When triclinic In12C2P3N (P1) ((001)-plane biaxial strain: +2.4%) is calculated with r²SCAN+SOC, the average DOS within approximately ±0.4 eV of the Fermi level is 0.248 states/eV per atom.